Mg3S2Se (P-3m1, trigonal) (+1% biaxial strain in the (11-20) plane) was studied in DFT (LDA), where its strain normal to the (11-20) plane equals -0.551 %. Within DFT (LDA), VBC (P-6m2) (+1.2% biaxial strain in the (11-20) plane) is found to have a strain normal to the (11-20) plane of -0.976 %.